{"compound": "Sm₂YZn", "space_group": "P4mm, no. 99", "system": "lattice parameters set to MgSm₂Y values", "method": "HISS", "theoretical bandgap [eV]": 0.0}